DFT results

When Mn5Si3-type Y5Si3 is calculated with BLYP, the mean atomic volume is 25.6 Å³ per atom.